Computed values

When Ti(CH3CH(CH3)O)3 adsorbed on Si/Ti-terminated C54-TiSi2(131) (axes a < b < c) is calculated with RPBE//rev-vdW-DF2 (remark: the same calculation in rev-vdW-DF2 missed its lab check), the ΔE_form (ref. Ti(s), CH4(g), H2O(g), H2(g)) is 2.59 eV.
We ran r2SCAN on an In atom (bonded to 6 O; 3.66 Å from the defect) at an O vacancy (charge +2; the missing O was bonded to 1 In, 2 Ga and 1 Zn; nearest metals In at 2.4 Å, Ga at 2.5 Å, Zn at 2.7 Å, Ga at 2.8 Å and Zn at 3.2 Å) in a-In–Ga–Zn–O with cation ratio In:Ga:Zn = 1:4:1 (remark: not checked against measurements; a learned potential made the glass; includes a lasting rearrangement of the glass; without the cell's charged background, about 0.2 eV higher per unit of positive charge; with the core hole its sign may differ) and found that its initial-state In 1s core-level shift (CLS) from the mean In binding energy in the defect-free film is -0.40 eV and its initial-state In 1s core-level binding energy shift relative to the same atom in the defect-free structure is 0.08 eV.